{"compound": "reaction Ni(dmap)2* → Ni(dmap)* + dmap* on Al/Ni-terminated NiAl(110) precovered with 21.9 Ni per nm²", "system": "1.64 nm² cell, dmap: 1-dimethylamino-2-propoxide", "method": "harmonic transition-state theory on RPBE//rev-vdW-DF2", "remark": "may include the slab's own magnetism; the program warned about an electronic state; DFT didn't follow the whole path; may be too fast, as any rise to the separated fragments isn't counted", "200 °C forward rate constant, log10(k/s⁻¹)": 12.4, "300 °C forward rate constant, log10(k/s⁻¹)": 12.6, "400 °C forward rate constant, log10(k/s⁻¹)": 12.6, "log10 of the probability of reaction per surface impingement from the gas at 300 °C": -1.2}
{"compound": "reaction Ir(C2H4)2Cp(g) + 5/6 chd(g) → Ir(s) + 25/18 C6H6(g) + 17/6 C2H4(g)", "system": "chd: 1,3-cyclohexadiene", "method": "RPBE//rev-vdW-DF2", "remark": "this method missed its lab check, putting depositions too far uphill", "electronic energy of reaction [eV]": -1.15, "Gibbs reaction energy at 200 °C, all gases at 1 bar each [eV]": -3.01, "Gibbs reaction energy at 300 °C, all gases at 1 bar each [eV]": -3.37, "Gibbs reaction energy at 400 °C, all gases at 1 bar each [eV]": -3.73}
{"compound": "B* on Rh(111) with 23.5 pre-adsorbed B* per nm²", "system": "simulation cell of 1.57 nm² in the surface plane", "method": "rev-vdW-DF2", "remark": "this method missed its lab check on clean surfaces; the surface itself rearranges; the layer has a lower arrangement that the search missed; the search may have missed a lower arrangement of the layer", "formation energy referenced to gas-phase BH3 and H2 [eV]": -1.53}
{"compound": "cubic Ni3Si", "space_group": "Pm-3m", "system": "platinum on the nickel site (Pt_Ni)", "method": "optB86b-vdW on r2SCAN geometries", "remark": "not checked against measurements", "solution energy of Pt relative to bulk Pt and bulk Ni [eV]": 0.20}
{"compound": "Nb_3/(2×1)-O/Mo(110) (θ_O = 0.5 ML, O at 3-fold hollow sites)", "system": "lowest-energy motif found, surface reactions not excluded", "method": "PBEsol", "remark": "the same calculation in r2SCAN+rVV10 missed its lab check; it reacts with the surface, and a lower structure may well be missing; the program warned about an electronic state", "binding energy per atom relative to free atoms (positive = bound) [eV]": 7.66}
{"compound": "Zn/Sn co-substituted GaN in the layered hexagonal phase, kept flat, with cation-site fractions of 8.33% and 8.33%, respectively", "system": "relaxed lattice parameters and positions (zero stress), one Ga40Zn4Sn4N48 SQS, no configurational averaging", "method": "PBEsol", "remark": "the same calculation in HSE06 missed its lab check", "computed VBM–CBM gap (counting any defect levels) [eV]": 0.88}
{"compound": "amorphous indium-gallium oxide (2:1 In:Ga)", "system": "O atom (bonded to 4 In; 3.61 Å from the defect) at interstitial H (charge +1; as a hydroxyl; nearest metals Ga at 2.4 Å, Ga at 2.4 Å, Ga at 2.4 Å, In at 2.8 Å and In at 2.9 Å)", "method": "r2SCAN", "remark": "not checked against measurements; a learned potential made the glass; without the cell's charged background, about 0.2 eV higher per unit of positive charge; with the core hole its sign may differ", "initial-state O 1s core-level shift (CLS) from the mean O binding energy in the defect-free film [eV]": 0.23, "initial-state contribution to the O 1s binding energy shift, referenced to the same atom with no defect present [eV]": 0.22}
{"compound": "LaF3(0001) surface", "system": "ligand transfer F* + Zn(C2H5)2 → C2H5* + ZnF(C2H5), which hands C2H5 to a top La atom (originally bonded to 9 F), lateral cell area of 1.33 nm²", "method": "r2SCAN+rVV10", "C-La distance in the product between the atoms that were meant to bond [angstrom]": 3.60}
{"compound": "amorphous In-Zn oxide (In:Zn = 1:1)", "system": "Zn atom (bonded to 4 O; 3.25 Å from the defect) at interstitial H (charge +1; as a hydroxyl; nearest metals In at 2.6 Å, In at 2.7 Å, In at 2.8 Å, Zn at 3.0 Å and In at 3.1 Å)", "method": "LAK on r2SCAN geometries", "remark": "such values missed their lab check; a learned potential made the glass; the sign means little, as η is near 1", "⁶⁷Zn quadrupole coupling C_Q (eQV_zz/h) [MHz]": 27.8}
{"compound": "monoclinic ZrO2", "system": "platinum on the zirconium site (Pt_Zr), charge +1, spin 1/2, about C1 symmetry, nucleus: Pt with 6 O at 1.93 to 2.10 Å, part of the defect, 1.93 Å from the atom with the most spin", "method": "HSE06", "remark": "transition-metal guests' couplings missed their lab check; much of the isotropic part may be the PAW potential's error; the orbital term is left out, and may be large", "¹⁹⁵Pt principal hyperfine coupling constant (smallest in magnitude) [MHz]": -413, "¹⁹⁵Pt hyperfine A-tensor eigenvalue of intermediate magnitude [MHz]": -424, "largest-magnitude principal value of the ¹⁹⁵Pt hyperfine tensor [MHz]": -797, "core contribution to the ¹⁹⁵Pt Fermi-contact term (A_1c) [MHz]": -581}
{"compound": "orthorhombic (Pca2_1) Hf0.5Zr0.5O2(001) ferroelectric capacitor with O-terminated IrO2(100) electrodes at zero bias", "system": "8 cation planes thick, ordered alloy, rutile IrO2 strained to fit the film, abrupt single-domain model, polarization counted from cubic fluorite, with 1/2 O added for each outermost cation at its top interface, polarized toward the top interface, reached by spontaneous reversal from the opposite polarity", "method": "LDA on r2SCAN+rVV10 geometries", "remark": "not checked against measurements; the reference film became distorted at an interface", "shift of the top interface's electron barrier from the stoichiometric interface's (with the stoichiometric capacitor polarized the opposite way) [eV]": -0.82}
{"compound": "orthorhombic MgZnO2", "space_group": "Pmc21", "system": "indium on the zinc site (In_Zn), atomically ordered alloy", "method": "r2SCAN with HSE06 band edges", "remark": "a further charge may be stable; this method missed its lab check", "highest stable defect charge state [e]": 1, "lowest stable net charge [e]": 0.00}
{"compound": "an antiparallel bilayer of WS2 on MoS2 sliding from AbA BaB to AbA CbC stacking", "system": "sites lettered from the bottom, anions in capitals, strained to a common lattice", "method": "optB86b-vdW", "remark": "not checked against measurements", "maximum interlayer shear stress τ_max (from AbA BaB stacking) [MPa]": 570}
{"compound": "free-standing (-101) slab of monoclinic (P21/c) HfO2 with 8 cation layers", "system": "3 HCl(ads) per side per cell, cell area 35 Å²", "method": "r2SCAN+rVV10", "remark": "the same calculation in HSE06 missed its lab check; some molecules are loosely bound and turn easily; sensitive to the arrangement of H; the k-mesh can miss a band edge", "bulk-referenced ionization potential (average of the two surfaces) [eV]": 8.79}
{"compound": "hydroxyl-covered (0001) face of alpha-Al2O3 with 15.3 bridged OH groups/nm²", "system": "band of the Al-O stretch of OH bonded to two Al (3 modes per cell) at the reacting site after the step O-SiMe3* + Al2Me6 → O-Al2Me5* + SiMe4 (earlier: SiMe3(NMe2) binds at O-H and loses NMe2 as HNMe2), lateral cell size 1.4 nm²", "method": "r2SCAN+rVV10", "remark": "the product may have lower forms", "mean bond distance of the stretching bonds [angstrom]": 1.817, "Cartesian spring constant between the bonded atoms along the internuclear axis [eV/Å²]": 10.8}
{"compound": "SiH2I adsorbed on (112)-oriented, Si-terminated tetragonal MoSi2 after prior adsorption of 14.5 F atoms/nm²", "system": "simulation cell of 1.24 nm² in the surface plane", "method": "rev-vdW-DF2", "remark": "this method missed its lab check on clean surfaces; the surface itself rearranges; the layer rearranges into a higher form than its reference, and a lower one may exist; the layer has a lower arrangement that the search missed; may include a further rebuilding of the surface", "reaction energy to form it from the gases SiH4, HI and H2 [eV]": -0.71, "adsorption energy difference from the bare surface (positive if weaker) [eV]": 1.00}
{"compound": "cubic Cu", "space_group": "Fm-3m", "system": "substitutional-interstitial Ir-H pair (Ir on the Cu site), 108-site cell, d_pair = 1.74 Å, 4 host neighbors in common, CN(H–Cu) = 5", "method": "r2SCAN", "remark": "not checked against measurements", "binding energy (positive for attraction) [eV]": 0.140}
{"compound": "amorphous multicomponent oxide with In, Ga and Zn cations in a mole ratio of 1:3:2", "system": "Zn atom (with a share of the trapped electrons; neighbours O at 1.98, 2.02 and 2.10 Å; nearest metal Ga at 2.47 Å; 1.61 Å from the defect) at an O vacancy with one H 3.9 Å away (charge -1; as H on metal; the missing O was bonded to 1 Ga and 3 Zn; the metals nearest to the vacant site are Ga at 1.6 Å, Zn at 1.6 Å, Ga at 2.0 Å, Ga at 3.2 Å and Ga at 3.3 Å)", "method": "r2SCAN", "remark": "such values missed their lab check; a learned potential made the glass; it may ionize in a larger cell; metals trap two of the electrons, and in HSE06 such forms are almost never as stable as charge +1", "⁶⁷Zn quadrupole coupling C_Q (eQV_zz/h) [MHz]": 25.2, "EFG asymmetry parameter η": 0.27}
{"compound": "amorphous Si3N4 surface with 4.3 F/nm² and 4.3 NH/nm²", "system": "etch step (*N)2(*NH)SiF + HF(g) + H2O(g) → (*N)(*NH)SiF2 + *NH + H2O(g) (HF breaking the Si-N back bond (to *N), with H2O as the proton's relay), cleavage of the 1.80 Å bond of the Si initially coordinated by F at 1.59 Å and N at 1.69, 1.80 and 1.84 Å, cell area 1.16 nm²", "method": "HSE06-D3(BJ)//r2SCAN+rVV10", "remark": "r2SCAN+rVV10 missed its lab check on barriers; a lower path may exist; its edge-sharing tetrahedra may be unusually reactive; one patch of a glass that a learned potential made; one site of one small amorphous model; the surface is metastable, as it has a lower form", "activation barrier relative to the adsorbed reactants [eV]": 1.30, "transition state energy E_TS referenced to the free reactants [eV]": 0.15, "reverse activation energy relative to the adsorbed products [eV]": 0.92}
{"compound": "Al(111) (clean surface)", "system": "ordered monolayer of the thiol C11H25NS (R-SH → RS* + ½ H2, R = 11-aminoundecyl), areal density 3.63 nm⁻², 1-molecule supercell", "method": "rev-vdW-DF2", "remark": "not checked against measurements", "φ (uncoated substrate) [eV]": 4.27}
{"compound": "an extra O atom in amorphous Zr41Si11N48", "system": "mean over cells, most stable site half filled in equilibrium with ideal triplet O2 gas", "method": "r2SCAN", "remark": "not checked against measurements; a most stable site has a host atom moved to another place, and a lower one may have been missed; the glass itself settled at a site, which makes this unsure; a site's energy may be too low, if the glass itself settled; a learned potential made the glass", "log₁₀(p/bar) of the gas at 25 °C": -167.2, "log₁₀(p/bar) of the gas at 100 °C": -131.7, "log₁₀(p/bar) of the gas at 400 °C": -68.8}
{"compound": "bare (10-10) surface of AlN", "system": "ordered monolayer of the thiol C2H6S (R-SH → RS* + H*, R = ethyl, H* on a surface anion), areal density 4.32 nm⁻², 2-molecule supercell", "method": "rev-vdW-DF2", "remark": "not checked against measurements", "reaction energy per molecule relative to the uncoated surface and gas-phase molecules (negative = favorable) [eV]": -3.05, "areal reaction energy ΔE/A (uncoated surface and gas as reference, ΔE < 0 favorable) [eV/nm²]": -13.2}
{"compound": "Al vacancy near the interface of Al0.5Ga0.5N strained in-plane to the GaN(0001) lattice", "system": "1.6 Å deep on the Al0.5Ga0.5N side of interface 1 with Ga-polar (0001) GaN, 4 N neighbours", "method": "HSE06", "remark": "one site in one model; a broken-symmetry spin state; this method missed its lab check", "effective correlation energy U_eff at charge state 0 [eV]": 0.68}
{"compound": "α-cristobalite SiO2(101) surface with 4.9 single silanol groups per nm²", "system": "band of the Si-O stretch of OH bonded to Si (mixed with the bend of OH bonded to Si; motion of the slab's own bonds; the 3rd highest in wavenumber of 3 such; one mode per cell) at the reacting site after the step O-H* + SiPh(OMe)3 → O-SiPh(OMe)2* + MeOH, lateral cell size 1.6 nm²", "method": "PBEsol", "remark": "another conformer than in r2SCAN+rVV10; the product may have lower forms", "mean bond distance of the stretching bonds [angstrom]": 1.638}